Computed values

hexagonal Mn$_4$ZnSiC$_2$ (P-6m2) by r2SCAN meta-GGA => formation energy per atom -0.10 eV atom⁻¹